Calculated properties

Task: estimate the DFT (r2SCAN) result for an extra Rh atom in hydrogenated amorphous silicon nitride (SiN:H) with 20% H (charge +1, mean over cells' lowest sites) (remark: this method missed its lab check; the glass is a bond-switching model).
Answer: nearest-neighbor distance of Rh 1.55 Å

Q: What does DFT (r2SCAN) give for an extra Rh atom in amorphous SiO2 (charge +3, mean over cells' lowest sites) (remark: this method missed its lab check; a learned potential made the glass)?
A: The nearest-neighbor distance of Rh is 1.91 Å.

Q: What does DFT (r2SCAN) give for amorphous Al2O3 with one added Rh atom (charge state q = -1, lowest-energy site per supercell, averaged over supercells) (remark: this method missed its lab check; a learned potential made the glass)?
A: The nearest-neighbor distance of Rh is 2.10 Å.

Task: estimate the DFT (PBEsol) result for substitutional Rh on the Ru site at a prismatic ⟨a⟩ edge dislocation in ruthenium (No. 194) (dislocation with 1/3⟨11-20⟩ Burgers vector on the (1-100) slip plane, line sense along [0001], supercell length 8.5 Å per defect along the line).
Answer: shortest interatomic distance to Rh at the core 2.59 Å, Loewdin partial charge of the rhodium atom at the dislocation core 0.13 e, lowest-energy site to core center distance 1.6 Å and excess Voronoi volume of its most stable site in the clean dislocation core 21.2 %

Task: estimate the DFT (r2SCAN) result for an added Rh atom in a-SiCN:H (H content 39 at.%) (charge state q = -1, lowest-energy site per supercell, averaged over supercells) (remark: this method missed its lab check; the glass is a bond-switching model).
Answer: nearest-neighbor distance of Rh 1.70 Å

Task: estimate the DFT (r2SCAN) result for Al-site Rh at the energy barrier top for 1/6[11-2] shear on (111) in aluminum (No. 225).
Answer: nearest-neighbour distance of Rh at the site closest to the fault plane 2.638 Å, d_NN(Rh) far from the fault 2.753 Å and relaxation volume far from the fault -6.7 Å³